Calculations on CsRb5Au4I2 (C2) with HSE06 yield an energy of formation of -0.70 eV per atom.
With r2SCAN, we obtain for Hf2CN (P4/nmm) an energy of formation of -1.57 eV per atom.
With SOGGA11, we obtain for CsIrTe2 (P63/mmc) an energy of formation of -0.39 eV per atom.
Calculations on MgCd5S4Se2 (Cm) with SevenNet-0 (machine-learned potential) yield an energy of formation of -0.75 eV per atom.
Calculations on MgCdAl4O8 (F-43m) with MACE-MPA-0 (machine-learned potential) yield an energy of formation of -2.83 eV per atom.
With PET-OMat-S (machine-learned potential), we obtain for CuScSe2 (I-42d) an energy of formation of -0.97 eV per atom.
With OFR2, we obtain for CaF2-type nickel disilicide an energy of formation of -0.36 eV per atom. As measured, it has a formation enthalpy of -20.7 kcal/mol (CaF2 type).
Calculations on stannite Ag2CdGeSe4 (I-42m) with r2SCAN yield an energy of formation of -0.37 eV per atom.